{"formula": "a-Ta0.67Ti0.13Ge0.12Hf0.08O2.33", "xc": "r²SCAN+rVV10", "remark": "a learned potential made the glass; this method failed its lab check; its conductivities tend to be low", "κAF(300 K) [W/mK]": 0.703, "α(300 K) [mm²/s]": 0.309}
{"formula": "a-Hf0.57W0.38La0.05O2.35", "xc": "r²SCAN+rVV10", "remark": "a learned potential made the glass; this method failed its lab check; its conductivities tend to be low", "κAF(300 K) [W/mK]": 0.579, "α(300 K) [mm²/s]": 0.268}